At the PET-OMAD-S (machine-learned potential) level, trigonal lanthanum indium silicide LaInSi₂ (No. 164) ((112̄0)-plane biaxial strain: -3%) (remark: without LO-TO splitting) shows a highest Γ-point phonon frequency of 326 1/cm.